With r²SCAN, we obtain for orthorhombic GeLaSi (space group Imma) a resistivity times mean free path along worst axis of 16.4 ×10⁻¹⁶ Ω m². Calculations on orthorhombic AlMnPd3 (space group Cmcm) with r²SCAN yield a resistivity times mean free path along worst axis of 23.0 ×10⁻¹⁶ Ω m². With r²SCAN, we obtain for monoclinic CuGa (space group C2/m) a resistivity times mean free path along worst axis of 13.6 ×10⁻¹⁶ Ω m². With r²SCAN, we obtain for BaPt3Al5 (space group Cmcm) a resistivity times mean free path along worst axis of 51.0 ×10⁻¹⁶ Ω m². Calculations on hexagonal Al3La2Mn (space group P63/mmc) with r²SCAN yield a resistivity times mean free path along worst axis of 36.6 ×10⁻¹⁶ Ω m². Calculations on tetragonal La2Rh3RuSb4 (space group P-4m2) with r²SCAN yield a resistivity times mean free path along worst axis of 41.2 ×10⁻¹⁶ Ω m². Calculations on Ni8SiAs2 (space group C2/m) with r²SCAN yield a resistivity times mean free path along worst axis of 20.1 ×10⁻¹⁶ Ω m². Calculations on tetragonal CdO10Pa4 (space group I4/m) with r²SCAN yield a resistivity times mean free path along worst axis of 143 ×10⁻¹⁶ Ω m² and a spin polarisation of current of 100 %. With r²SCAN, we obtain for rhombohedral AgAu2Ba6Pd (space group R3) a resistivity times mean free path along worst axis of 51.9 ×10⁻¹⁶ Ω m². With r2SCAN+rVV10, we obtain for PdPt2Bi4 (space group C2/m) a resistivity times mean free path along worst axis of 20.1 ×10⁻¹⁶ Ω m². Calculations on monoclinic AuPd3Pt (space group P21/c) with r²SCAN yield a resistivity times mean free path along worst axis of 13.2 ×10⁻¹⁶ Ω m² and a spin polarisation of current of 39 %. With r²SCAN, we obtain for tetragonal Mn5ScV4 (space group P4/mmm) a resistivity times mean free path along worst axis of 40.5 ×10⁻¹⁶ Ω m² and a spin polarisation of current of 71 %.